Computed values

| Compound | Space group | System | Functional | Remark | Result |
|---|---|---|---|---|---|
| Sr2V2O7 | - | thin (110)-oriented layer, thickness ≈ 12 Å, indices referred to the ordered cell, S substituted for the outermost O | HISS | - | E_vac − E_CBM 3.58 eV |
| tetragonal Ta2CrB2 | P4/mbm, tetragonal | Ga incorporated on the B sublattice, 1 of 12 replaced | SevenNet-l3i5 (machine-learned potential) | - | substitution energy 3.08 eV |
| ScNi2Al3 | P63/mmc | Zn substituting for Ni, 1 in 16 | DFT-LDA | - | DOS near EF (about ±0.4 eV) 0.439 states/eV per atom |
| monoclinic Pd4Cu3In2 | C2/m, monoclinic | neutral Cu-on-In antisite defect, 36-atom supercell, referenced to the pure elements | r2SCAN+SOC | doubtful: it includes the strain energy of another functional's geometry | energy of formation 1.21 eV |
| rhombohedral Hf2CSn(11-20) surface | R3m, rhombohedral | t_film = 6.6 Å | GGA-PBEsol | - | E_surf 2.31 J m-2 |
| Mg4Ag5Zn | P4/mmm | (110) surface, 4.6 Å film | r2SCAN+SOC | - | vacuum work function 3.90 eV |
| tetragonal Cu4Pd2Co8NiPt | I4/mmm, tetragonal | - | EAM (force field) | doubtful: it relaxed to a cell whose proportions differ from the given one's by over 8% | Hill-averaged shear modulus GH 55.94 GPa; Young's modulus E in the Hill approximation 150.6 GPa; maximum zone-centre phonon frequency ω_max of the modelled cell 289.1 cm⁻¹; formation energy referenced to the P4/mmm phases of Cu2PdCo4Ni and Cu2PdCo4Pt 0.702 meV/atom; Poisson's ratio (Hill) 0.346; longitudinal sound speed in the polycrystalline material 4.786 km/s |
| trigonal Hf2SnS4Se2 | P3m1, trigonal | - | HSE06+D3(BJ) | - | calculated max. energy gap near EF 1.207 eV; calculated energy separation between the highest filled and lowest empty states 1.207 eV |
| orthorhombic NaPd3Ge2 | Imma, orthorhombic | Au incorporated on the Pd sublattice (site 2 of 2), 1 of 18 replaced | DFT-LDA | - | DOS near EF (about ±0.4 eV) 0.252 states/eV per atom |
| stannite Cu2HgSnSe4 | - | Ru incorporated on the Sn sublattice, 1 of 5 replaced | GGA-PBEsol | doubtful | cell spin magnetic moment 0.221 μB; maximum site-projected spin moment 0.060 μB |
| CoNi5Cu4 | P4/mmm | (110) surface, 7.0 Å film | HSE | doubtful: it includes the strain energy of another functional's geometry | E_surf 0.96 J m-2 |
| Ba6PN2 | C2/m | (010) surface, 8.2 Å film | r²SCAN | - | E_surf 0.27 J m-2 |
| hexagonal TaIrAl | P-62m, hexagonal | neutral Ta-on-Al antisite defect, 27-atom supercell, referenced to the pure elements | rev-vdW-DF2 | doubtful: it includes the strain energy of another functional's geometry | energy of formation 1.55 eV |
| orthorhombic Pd2Ge3(100) surface | Pnma, orthorhombic | t_film = 8.4 Å | r²SCAN | - | E_surf 1.49 J m-2 |
| monoclinic Y6C2NTe3(010) surface | C2/m, monoclinic | t_film = 16.9 Å | HSE | - | calculated energy gap 0.00 eV |
| trigonal La3Rh2AgIn3 | P31m, trigonal | neutral Rh-on-La antisite defect, 27 atoms/cell | HSE | doubtful: the average over energy may be far from the value at the Fermi level itself, and can even change the other way | DOS near EF (about ±0.4 eV) 0.486 states/eV per atom |